DFT results

LaInTeO6 (P-31c), (0001) surface, ending in half a plane of La over 3 O, from the bulk band edges | r2SCAN | ionization potential: 5.3 eV